Computed values

Task: estimate the DFT (r2SCAN) result for a freestanding 0.68 nm (112) film of tetragonal niobium arsenide (I41md) (6-atomic-layer slab with inequivalent surfaces, ordered Cl overlayer adsorbed on the Nb-terminated top at a coverage of 3.2 atoms nm⁻², current in the [11-1] direction at 300 K) (remark: not checked against measurements; magnetic here, unlike the bulk, perhaps spuriously; functionals differ widely on its moments; very sensitive to the Fermi level; for the clean film: gapped, so only thermal carriers conduct and the value is very unsure).
Answer: ballistic conductance ratio G/G_clean (same crystallographic direction) 1.36